Calculated properties

HSE06 predicts that the (010) surface of YAgSnTe3 [P21/m] (8.5 Å film) has a surface energy per unit area of 0.3 J m-2.
PET-OMat-S (machine-learned potential) predicts that Hf₃RuSZr₃ [P1] has an E_f of -0.4 eV per atom.
PBEsol gives the (10-10) surface of UPdIn [P-62m] (12.4 Å film) a work function of 3.4 eV.
PBEsol predicts that the (010) face of C₂Sc₂V [C2/c] (d_slab = 19.3 Å) has an electronic density of states near the Fermi level (within about 0.2 eV) of 0.669 states/eV per atom.
HSE06 gives the (112̄0) face of PbSSeSn [R3m] (d_slab = 8.4 Å) (remark: doubtful: the cells may differ in a second way, such as a distortion that only some of them made, so their differences needn't come from the stated change) a surface energy per unit area of 0.1 J m-2.
r²SCAN+SOC gives a neutral Au vacancy in Mg4Rh2AuCu [R-3m] (32-atom cell) an electronic density of states near the Fermi level (within about 0.4 eV) of 0.358 states/eV per atom.
vdW-DF-C09 gives Pd replacing Bi (site 2 of 2) in Bi₂O₄Sr [C2/m] (doped with 25% palladium) (remark: doubtful: the moment doesn't fit the electron count, so bands are partly filled on this k-mesh) a total spin magnetic moment of the cell of 0.801 Bohr magnetons and a largest local spin magnetic moment μ_spin of 0.299 Bohr magnetons.
r2SCAN predicts that the (100) surface of SrHN [Cmcm] (12.9 Å film) has a surface energy per unit area of 0.5 J m-2.
r2SCAN gives the (101̄0) face of Co₃GeY₂ [P6₃/mmc] (d_slab = 13.4 Å) a work function of 3.0 eV.
LDA predicts that Ba₃O₉Ti₄ [R3̄m] has an electronic density of states near the Fermi level (within about 0.4 eV) of 0.526 states/eV per atom and a largest local spin magnetic moment μ_spin of 0.001 Bohr magnetons.
PBEsol+D3(BJ) gives ordered Sr₀.₅Ca₁.₅Zn [P4mm] an electronic density of states near the Fermi level (within about 0.4 eV) of 0.853 states/eV per atom.
MACE-MPA-0 (machine-learned potential) predicts that Al₄NbTi [Pm] has an atomic volume of 16 Å³ per atom.
HSE06 predicts that Cs₂FeH₆Mg [P3̄m1] has a G_VRH of 13.20 GPa, a Hill Young's modulus E_H of 33.00 GPa, an elastic stiffness coefficient c11 of 36.09 GPa, an elastic stiffness coefficient c12 of 14.96 GPa, an elastic stiffness coefficient c13 of -0.10 GPa and an elastic stiffness coefficient c33 of 109.0 GPa.
r2SCAN predicts that the (100) surface of BaNiGe [Pnma] (11.7 Å film) has a mean NN distance of 2.577 Å, a vertical distance between the film's topmost and bottommost nuclei of 10.54 Å and a smallest interatomic separation of 2.276 Å.
PET-OMAD-S (machine-learned potential) gives GaLaPd₄Zn₇ [Cm] (far configuration) (remark: doubtful) an E(pair) − E(isolated defects) of 0.004 eV.
vdW-DF3-opt1 predicts that Ag replacing Ti in TiW₇ [P4̄m2] (site fraction 1/4) has an electronic density of states near the Fermi level (within about 0.4 eV) of 0.651 states/eV per atom.
vdW-DF gives a neutral Sc antisite on the Co site in AgCo₂Sc₅ [Fmmm] (32-site supercell, all Δμ = 0 relative to the elemental phases) (remark: doubtful: it includes the strain energy of another functional's geometry) a formation energy E_f of 2.4 eV.
HSE06 predicts that a neutral Sb antisite on the Cu site in Cu₃Gd₃Sb₄ [I4̄3d] (40-atom supercell) (remark: doubtful) has a theoretical widest DOS gap near the Fermi level E_F of 0.520 eV.
PBEsol predicts that C₂CrMo [P6₃/mmc] has an E_f of -0.1 eV per atom.
HSE06 predicts that the (110) face of AgScZn₂ [F4̄3m] (d_slab = 9.0 Å) has a work function of 4.1 eV.
PBEsol gives the (101) face of NaPoSe₂ [I4₁/amd] (d_slab = 16.0 Å) (remark: doubtful) an electronic density of states near the Fermi level (within about 0.2 eV) of 0.290 states/eV per atom.
TM gives ordered Cd₀.₈Hg₀.₂S₀.₆Se₀.₄ [Imm2] a theoretical E_g (direct) of 0.604 eV.
v2-sregTM predicts that a neutral O vacancy (site 2 of 6) in CuGaSn3O8 [Cm] (26-atom cell) has an electronic density of states near the Fermi level (within about 0.4 eV) of 0.087 states/eV per atom.
PBEsol predicts that Re substituting for In in TiAl3-type Pd3In [I4/mmm] (1 in 8) has a substitution energy E_sub of 2.6 eV.
PBEsol+DMFT gives the (112̄0) face of Mn₂SiY [R3m] (d_slab = 5.8 Å) a theoretical band gap of 0.0 eV.
PBEsol+SOC gives the (101) surface of CeRuAsO [P4/nmm] (7.2 Å film) a theoretical band gap of 0.0 eV.
HSE06 predicts that the (010) face of KRbS [Pnma] (d_slab = 9.9 Å) has a conduction band minimum below the vacuum level of 1.1 eV.
HSE06 predicts that the (100) face of AlCaPt [Pnma] (d_slab = 10.6 Å) (remark: doubtful: it includes the strain energy of another functional's geometry) has a surface energy per unit area of 1.2 J m-2.
r2SCAN gives Rh replacing Sn (6-fold site) in Pt₂Sn₃ [P6₃/mmc] (doped with 16.7% rhodium) an electronic density of states near the Fermi level (within about 0.4 eV) of 0.460 states/eV per atom.
vdW-DF-C09 gives La2Pd2Al3GaGe2 [C2] an electronic density of states near the Fermi level (within about 0.4 eV) of 0.272 states/eV per atom.
HSE06 predicts that the (110) face of Al₃LaSc₂ [P4/mmm] (d_slab = 4.9 Å) has a work function of 3.1 eV.
r2SCAN predicts that Tl substituting for Sn (site 1 of 5) in Sn5Ge2Si5 [P1] (1 in 10) has a substitution energy E_sub of 0.9 eV.